DFT results

2H-tungsten diselenide, Re<sub>W</sub> defect, 2H polytype, at the measured lattice, charge -1, atom: Se with 2 W at 2.52 to 2.56 Å and 1 Re at 2.55 Å, 2.5 Å from the defect
functional: r²SCAN ΔSCF
remark: such values missed their lab check, which had only other elements
core-level Se 3d binding-energy shift (relative to the perfect crystal): -0.47 eV
initial-state part of the Se 3d shift (relative to the perfect crystal): -0.35 eV
final-state (screening) part of the Se 3d shift (relative to the perfect crystal): -0.12 eV

monolayer WSe<sub>2</sub> capped with amorphous HfO<sub>2</sub>, Se atom (bonded to 3 W at 2.50 Å; 3.5 Å from the defect's centre; 1.4 Å into the monolayer WSe2 from the other interface) at a Se vacancy (charge -1; spin moment 1 μB; 1.6 Å into the monolayer WSe2 from the interface) in a stack
functional: r²SCAN ΔSCF on HSE06+D3(BJ) geometries
remark: atoms' shifts narrowly missed their lab check; one small model of the interface; the mean of any spin-split line
core-level Se 3d binding-energy shift (relative to the same atom without the defect): -0.49 eV